Computed values

1. B4 MgS, -0.8% biaxial strain in the (0001) plane: PBEsol lowest zone-centre optic mode frequency (negative when imaginary) 82.32 cm^-1, mean high-frequency relative permittivity 4.114, orientationally averaged refractive index in the long-wavelength limit 2.028, Δn (n<sub>e</sub> − n<sub>o</sub>) 0.027; vs measured: unstrained MgS (Fm-3m): refractive index 2.271 (at 589 nm, 298 K); unstrained MgS (rock-salt, Fm-3m): electronic permittivity 5.11
2. trigonal SeTe (space group P3<sub>2</sub>21, #154), +0.8% biaxial strain in the (0001) plane: PET-OMat-S+D3(BJ) (machine-learned potential) lowest zone-centre optic mode frequency (negative when imaginary) 43.71 cm^-1
3. hexagonal intermetallic BaAlGa (space group P-6m2, #187): PET-MAD-S 1.6 (machine-learned potential) lowest zone-centre optic mode frequency (negative when imaginary) 91.05 cm^-1
4. orthorhombic Al<sub>2</sub>AsIn<sub>2</sub>Sb<sub>3</sub> (space group Pmm2, #25), +1.6% biaxial strain in the (100) plane: r²SCAN lowest zone-centre optic mode frequency (negative when imaginary) 43.45 cm^-1
5. ferroelectric LiNbO3 (space group R3c), at 6 GPa: PBEsol lowest zone-centre optic mode frequency (negative when imaginary) 160.1 cm^-1
6. rhombohedral scandium aluminum oxide ScAlO<sub>3</sub> (space group R32, #155): rigid-ion Morse (force field) lowest zone-centre optic mode frequency (negative when imaginary) 212.1 cm^-1
7. hexagonal tungsten hafnium silicide WHfSi<sub>2</sub> (space group P-6m2, #187): PBE lowest zone-centre optic mode frequency (negative when imaginary) 106.8 cm^-1
8. layered LiNbO<sub>2</sub>, -0.5% biaxial strain in the (0001) plane: MACE-MPA-0 (machine-learned potential) lowest zone-centre optic mode frequency (negative when imaginary) 63.80 cm^-1
9. A-La<sub>2</sub>O<sub>3</sub>: PBEsol lowest zone-centre optic mode frequency (negative when imaginary) 104.0 cm^-1
10. rhombohedral yttrium indium oxide YInO<sub>3</sub> (space group R32, #155): LDA lowest zone-centre optic mode frequency (negative when imaginary) 140.3 cm^-1
11. tetragonal magnesium mercury sulfide MgHg<sub>4</sub>S<sub>5</sub> (space group I-4m2, #119): PBEsol lowest zone-centre optic mode frequency (negative when imaginary) 22.73 cm^-1
12. tetragonal barium tin zirconium oxide Ba<sub>2</sub>SnZrO<sub>6</sub> (space group P4/mmm, #123): PBEsol lowest zone-centre optic mode frequency (negative when imaginary) 83.53 cm^-1